Simulation summary

1. amorphous Si3N4 with surface densities of 4.3 NH2 and 4.3 NH per nm², reaction N-[C4H8O]* + Mo(NtBu)2(NMe2)2 → N-Mo(NtBu)2(NMe2)* + [C4H8O]NMe2* (Mo(NtBu)2(NMe2)2 = bis(tert-butylimido)bis(dimethylamido)molybdenum) at a full inhibitor layer of butanal (bound by butanal → C4H8O*; 0.9 per nm²), surface cell area 1.16 nm²: rev-vdW-DF2//r2SCAN+rVV10 (remark: not checked against measurements; crowded by its periodic images; from a constrained structure, not a true saddle; its edge-sharing tetrahedra may be unusually reactive; one patch of a glass that a learned potential made; the slab has a lower form) activation energy E_a referenced to the adsorbed state 5.23 eV
2. TiN(111), with a full layer of NH in the places of the next N, reaction N-H* + MoO2Cl2 → N-MoO2Cl* + HCl (first ligand exchange), 0.93 nm² supercell: rev-vdW-DF2//r2SCAN+rVV10 (remark: r2SCAN+rVV10 missed its lab check on barriers; a lower path may exist; other bonds change too; the path was followed in a higher electronic state) E_a (relative to the adsorbed state) 1.04 eV, transition-state energy relative to the separated reactants 0.14 eV, backward barrier from the adsorbed products 1.24 eV, energetic span of the reaction path, desorption included (largest rise from any state to a later one) 1.04 eV
3. (101) surface of α-cristobalite SiO2 with a single-silanol density of 4.9 nm⁻², etch step (*O)3Ti(OH) + HF(g) + H2O(g) → (*O)3TiF + H2O(g) + H2O(g) (HF replacing OH, with H2O as the proton's relay; Ti in place of the reacting Si atom), cell area 1.63 nm²: rev-vdW-DF2//r2SCAN+rVV10 (remark: r2SCAN+rVV10 missed its lab check on barriers; a barrierless path may exist; a higher saddle may lie on the way; the saddle covers only a later part of the step) kinetic barrier from the starting point of the reaction pathway 0.08 eV, transition-state energy relative to the separated reactants -1.49 eV, overall reaction barrier, taken as the greatest climb from any state to a later one on the energy profile including desorption 1.29 eV
4. monoclinic-phase HfO2(-111) with no adsorbates, reaction Hf(NMe2)3* → Hf(NMe2)2* + NMe2* (further dissociation; following Hf(NMe2)4 → Hf(NMe2)3* + NMe2*; the grafted Hf is bonded to three O of the surface), 1.31 nm² supercell: RPBE//r2SCAN+rVV10 (remark: not checked against measurements) E_a 1.60 eV, E_a,rev 0.19 eV
5. Cu(100), with half a layer of Cl in fourfold hollows (c(2×2)), reaction Cl* + BuSH → SBu* + HCl (BuSH = butanethiol), surface cell area 1.01 nm²: rev-vdW-DF2//r2SCAN+rVV10 (remark: r2SCAN+rVV10 missed its lab check on barriers) activation energy E_a referenced to the adsorbed state 1.16 eV, transition-state energy relative to the separated reactants 0.77 eV
6. F/Si(110) at a coverage of one F on every top-layer Si atom, etch step (*Si)(*SiF)2SiF + MeOH(g) → (*Si)(*SiF)2Si(OCH3) + HF(g) (MeOH replacing F), cell area 1.25 nm²: RPBE//r2SCAN+rVV10 (remark: r2SCAN+rVV10 missed its lab check on barriers) forward barrier from the adsorbed state 1.30 eV, transition-state energy relative to the separated reactants 1.37 eV, backward barrier from the surface-bound products 0.36 eV, overall reaction barrier, taken as the greatest climb from any state to a later one on the energy profile including desorption 1.37 eV
7. 2×1-reconstructed Si0.5Ge0.5(100) surface, one Cl per dimer atom, etch step (*Si)GeCl3 + HCl(g) → *SiH + GeCl4(g) (HCl breaking the last Ge-Si back bond; once the site has reacted with 2 Cl2), 1.22 nm² cell, Ge site starting with 2.17, 2.17 and 2.17 Å bonds to Cl and one 2.52 Å bond to Si: RPBE//r2SCAN+rVV10 (remark: r2SCAN+rVV10 missed its lab check on barriers; a barrierless path may exist; a higher saddle may lie on the way; includes the strain of a crowded layer; one random arrangement of the alloy; the saddle covers only a later part of the step) activation energy E_a, referenced to the adsorbed state -0.60 eV, transition-state energy relative to the separated reactants -0.55 eV, effective barrier including desorption, defined as the largest rise from any state to a later state 0.04 eV
8. cobalt (0001) with 100% of its fcc hollows filled by adsorbed H, reaction HfCl4 → HfCl3* + Cl*, surface cell area 0.84 nm²: optB88-vdW//r2SCAN+rVV10 (remark: r2SCAN+rVV10 missed its lab check on barriers; a higher saddle may lie on the way) activation energy E_a referenced to the adsorbed state 0.99 eV, transition-state energy relative to the separated reactants 0.43 eV
9. Cl-terminated Ge(110), reaction P(SiH3)3(g) + Cl* → P(SiH3)2* + SiH3Cl(g) (exchange with a surface group; the two bonds swap partners) at a surface Ge atom, 1.36 nm² supercell: ωB97M-V//r2SCAN+rVV10 (remark: not checked against measurements; includes the strain of a crowded layer) E_a (relative to the adsorbed state) 2.39 eV, transition-state energy relative to the separated reactants 1.94 eV, backward barrier from the adsorbed products 0.35 eV
10. clean molybdenum (110) surface, reaction BuNH2 → C4H10N* + H* (by C-H scission; BuNH2 = butylamine), surface cell area 1.12 nm²: rev-vdW-DF2//r2SCAN+rVV10 (remark: r2SCAN+rVV10 missed its lab check on barriers) activation energy E_a referenced to the adsorbed state 0.61 eV, transition-state energy relative to the separated reactants -0.89 eV
11. H:Ge(001)-2×1 with one C atom paired with the first atom in its dimer, reaction H* + H* → H2(g) (recombinative desorption) at neighbouring atoms of two dimers in one row (Ge-H and Ge-H), 2.56 nm² supercell: rev-vdW-DF2//r2SCAN+rVV10 (remark: r2SCAN+rVV10 missed its lab check on barriers) E_a 1.36 eV, backward barrier from the adsorbed products 0.28 eV
12. bare WC(0001), ending in W, reaction SiMe3(NMe2) → SiMe3* + NMe2* (SiMe3(NMe2) = (dimethylamino)trimethylsilane), 0.88 nm² cell: optB88-vdW//r2SCAN+rVV10 (remark: r2SCAN+rVV10 missed its lab check on barriers; a higher saddle may lie on the way; a lower, reacted state exists; an unconfirmed saddle) activation energy E_a referenced to the adsorbed state 0.74 eV
13. amorphous Ta2O5 film surface with an areal OH density of 4.7/nm², reaction O-H* + MoO2(acac)2 → O-MoO2(acac)* + Hacac (MoO2(acac)2 = bis(acetylacetonato)dioxomolybdenum), surface cell area 1.27 nm²: optB88-vdW//r2SCAN+rVV10 (remark: r2SCAN+rVV10 missed its lab check on barriers; a higher saddle may lie on the way; a lower path may exist; one patch of a glass that a learned potential made; the slab has a lower form) activation energy E_a referenced to the adsorbed state 0.25 eV, transition-state energy relative to the separated reactants -1.84 eV
14. OH-terminated a-Al2O3, 7.2 OH/nm², etch step *Al + *OH + HCl(g) + H2O(g) → *Al-Cl + H2O(g) + H2O(g) (HCl turning OH into H2O, with H2O as the proton's relay), 1.11 nm² supercell: RPBE//r2SCAN+rVV10 (remark: not checked against measurements; a barrierless path may exist; a higher saddle may lie on the way; one patch of a glass that a learned potential made; other bonds change too; the saddle covers only a later part of the step; the saddle may be that of another motion; the surface is metastable, as it has a lower form) ΔE‡ from an intermediate 0.07 eV, transition-state energy relative to the separated reactants -0.59 eV, effective barrier including desorption, defined as the largest rise from any state to a later state 0.30 eV
15. hydrogen-terminated 4H-SiC(0001) surface, reaction NH2(g) + H* → NH3(g) (abstraction by a radical) at a surface Si atom, cell area 0.98 nm²: HSE06-D3(BJ)//r2SCAN+rVV10 with a ωB97M-V cluster correction (remark: r2SCAN+rVV10 missed its lab check on barriers) forward barrier from the adsorbed state 0.14 eV, transition-state energy relative to the separated reactants 0.03 eV, backward activation energy from the adsorbed product complex 0.91 eV, overall barrier for reaction and desorption, taken as the largest uphill energy difference from any earlier to any later state 0.14 eV
16. a-CaMgSi2O6, reaction Si-O + H2O → Si-OH + H-O of one molecule with one Si-O bond, one typical bond, r(Si–O) = 1.68 Å, CN(attacked Si) = 4 O, CN(leaving O) = 2 Si + 1 Ca, θ at O = 89°, 124° relative to the bond: PBE0-D3(BJ) on r2SCAN+rVV10 geometries (remark: barely checked against measurements; a learned potential made the glass; other bonds change too; probably about 0.2 eV too low, to judge by coupled cluster on molecules; the search is unsure in glasses with a metal; includes the molecule's move from another atom, where it may react more easily) ΔE‡ relative to the molecule's lowest minimum beside the bond 1.07 eV
17. otherwise H-covered GaN(0001), reaction NH2* + H* → NH3(g) (recombinative desorption) at two neighbouring top atoms (Al-NH2 and Ga-H), H on three top atoms in four, 1.05 nm² cell: rev-vdW-DF2//r2SCAN+rVV10 (remark: r2SCAN+rVV10 missed its lab check on barriers) E_a 1.21 eV, backward barrier from the adsorbed products 0.45 eV, energetic span of the reaction path, desorption included (largest rise from any state to a later one) 2.74 eV
18. H-covered Si0.75Ge0.25(001)-2×1, coherently strained to Si (−1.0% in-plane strain), reaction H* + H* → H2(g) (recombinative desorption) at neighbouring atoms of two dimers in one row (Si-H and Ge-H), 2.36 nm² supercell: rev-vdW-DF2//r2SCAN+rVV10 (remark: r2SCAN+rVV10 missed its lab check on barriers; one random arrangement of the alloy) E_a 1.74 eV, backward barrier from the adsorbed products -0.09 eV, energetic span of the reaction path, desorption included (largest rise from any state to a later one) 1.91 eV
19. bare monoclinic ZrO2(001), etch step *Zr + *OH + HF(g) → *Zr-F + H2O(g) (HF turning OH into H2O; once the site has reacted with 1 HF), 1.07 nm² cell: rev-vdW-DF2//r2SCAN+rVV10 (remark: not checked against measurements; a barrierless path may exist; a lower path may exist; the surface is metastable, as it has a lower form) activation energy E_a, referenced to the adsorbed state 0.58 eV, transition-state energy relative to the separated reactants -0.17 eV, backward barrier from the adsorbed product state 0.73 eV
20. fluorinated (010)-oriented beta-phase Ga2O3, fluorine areal density 11.6×10¹⁴ cm⁻², ligand transfer F* + Al(CH3)3 → CH3* + AlF(CH3)2, which hands CH3 to a top Ga atom (originally bonded to 3 F and 2 O; already with 2 CH3 in place of as many F; already 2.8 Å from its original site), 1.37 nm² supercell: rev-vdW-DF2//r2SCAN+rVV10 (remark: r2SCAN+rVV10 missed its lab check on barriers; a barrierless path may exist; a higher saddle may lie on the way; a lower path may exist; a surface atom is also pulled from its site; the surface is metastable, as it has a lower form) activation energy E_a, referenced to the adsorbed state 0.93 eV, transition-state energy relative to the separated reactants -0.23 eV, backward barrier from the adsorbed product state 1.01 eV
21. clean Si(001)-(2×1) with one Sb atom in the nearest equivalent top-layer site not bonded to the reaction site, reaction GeH4(g) → GeH3* + H* (dissociative adsorption) at the two atoms of one dimer (bare Si and bare Si), 2.36 nm² supercell: HSE06-D3(BJ)//r2SCAN+rVV10 (remark: r2SCAN+rVV10 missed its lab check on barriers) E_a (relative to the adsorbed state) 0.33 eV, transition-state energy relative to the separated reactants -0.18 eV, E_a,rev 2.34 eV
22. a-Al2SiO5, reaction Si-O + H2O → Si-OH + H-O of one molecule with one Si-O bond, at one 1.61 Å bond chosen for a low-energy saddle point, where the Si under attack has 4 O neighbours and the leaving O has 1 Si and 1 Al, its other bond lying at 122° to this one: r2SCAN+rVV10 (remark: barely checked against measurements; a learned potential made the glass; other bonds change too; probably about 0.2 eV too low, to judge by coupled cluster on molecules; the search is unsure in glasses with a metal; includes the molecule's move from another atom, where it may react more easily; the attacked bond doesn't fully break) ΔE‡ relative to the molecule's lowest minimum beside the bond 0.33 eV
23. bare W(110), reaction C5H14NSi* + NH3 → SiMe3(NMe2) + NH2* at a full inhibitor layer of (dimethylamino)trimethylsilane (bound by SiMe3(NMe2) → SiC5H14N* + ½ H2; 2.0 per nm²), 1.48 nm² cell: RPBE//r2SCAN+rVV10 (remark: r2SCAN+rVV10 missed its lab check on layers' densities and losses; includes a rearrangement of the surface) activation energy E_a referenced to the adsorbed state 1.60 eV
24. adsorbate-free InN(10-10), reaction Ga (adatom) + In (top layer) → Ga (top layer) + In (adatom) (an adatom's exchange into the top layer), 1.61 nm² supercell: HSE06-D3(BJ)//r2SCAN+rVV10 (remark: not checked against measurements; its electronic state is in doubt) E_a 1.12 eV, E_a,rev 2.19 eV
25. RuAl(110) with 1.0 F per nm² on its terrace, etch step *AlF + *F → AlF2(g) (the Al is an adatom, and takes F from the terrace), 1.00 nm² cell: r2SCAN+rVV10 (remark: not checked against measurements; r2SCAN+rVV10's magnetism here may be an artefact) E_a 0.09 eV, backward barrier from the adsorbed product state 0.43 eV